Computed values

Sr<sub>3</sub>Sn<sub>2</sub>O<sub>7</sub> (space group Cmcm, no. 63), Sb<sub>Sn</sub>, 1 in 4 / GGA-PBEsol (remark: doubtful: two programs disagree under PBEsol) / energy of substitution: 1.25 eV
Sn<sub>3</sub>ZnO<sub>4</sub> (space group Pmm2, no. 25), Cl<sub>O</sub> (next to 2 Zn), 1 in 16 / r2SCAN+D3(BJ)-ATM (remark: doubtful: it includes the strain energy of another functional's geometry) / energy of substitution: 2.14 eV
W3MoO12 (space group P4), Ta substituting for W (site 1 of 3), 1 in 6 / GGA-PBE (remark: doubtful: it includes the strain energy of another functional's geometry) / energy of substitution: -0.53 eV
ordered Sb<sub>2</sub>Se<sub>1.5</sub>Te<sub>1.5</sub>, Bi<sub>Se</sub> (site 3 of 3) in a sheet, 1 in 6 / r²SCAN (remark: doubtful) / energy of substitution: 1.21 eV
TiSnS<sub>3</sub>Se (space group P3m1, no. 156), Sb<sub>Se</sub>, 1 in 4 / LDA (remark: doubtful: it includes the strain energy of another functional's geometry) / energy of substitution: 1.77 eV
TiW<sub>3</sub>Al<sub>2</sub>C<sub>2</sub> (space group P3m1, no. 156), Mo<sub>W</sub> (site 2 of 3), 1 in 12 / r²SCAN / energy of substitution: -0.47 eV
BaMgF2Cl2 (space group Cm), Se substituting for Cl (site 2 of 4), 1 in 8 / GGA-PBE / energy of substitution: 3.01 eV
ordered Sn<sub>0.25</sub>Ge<sub>0.125</sub>Si<sub>0.625</sub> (space group Cmm2, no. 35), As<sub>Si</sub> (site 3 of 3), 1 in 20 / GGA-PBE (remark: doubtful: it includes the strain energy of another functional's geometry) / energy of substitution: 0.27 eV
ordered Si<sub>0.5</sub>Ge<sub>0.25</sub>Sn<sub>0.25</sub> (space group P3m1, no. 156), P<sub>Ge</sub>, 1 in 9 / GGA-PBE (remark: doubtful: it includes the strain energy of another functional's geometry) / energy of substitution: -0.07 eV
Ga<sub>5</sub>AlAs<sub>4</sub>Sb<sub>2</sub> (space group P1, no. 1), Pb<sub>Ga</sub> (site 3 of 5), 1 in 10 / GGA-PBEsol (remark: doubtful) / energy of substitution: 1.50 eV
ordered W<sub>0.5</sub>Mo<sub>0.5</sub>Si<sub>2</sub> (space group P4/mmm, no. 123), Nb<sub>W</sub>, 1 in 4 / GGA-PBE / energy of substitution: -0.40 eV
CaPbMo<sub>2</sub>O<sub>8</sub> (space group I-4, no. 82), Ta<sub>Mo</sub> (site 1 of 2), 1 in 4 / GGA-PBEsol / energy of substitution: -0.78 eV
ZrMoS<sub>4</sub> (space group R3m, no. 160), Hf<sub>Zr</sub>, 1 in 4 / PBE+D3(BJ) / energy of substitution: 0.00 eV
MoNiP (space group P-62m, no. 189), As<sub>P</sub> (3-fold site), 1 in 9 / PET-OMAD-S (machine-learned potential) / energy of substitution: 1.29 eV
SnSi<sub>2</sub>Ge<sub>3</sub> (space group P3m1, no. 156), Bi<sub>Si</sub> (site 2 of 2), 1 in 8 / GGA-PBEsol (remark: doubtful: it includes the strain energy of another functional's geometry) / energy of substitution: 0.80 eV
PdIn (space group Pm-3m), Ag substituting for In, 1 in 16 / GGA-PBEsol / energy of substitution: 0.30 eV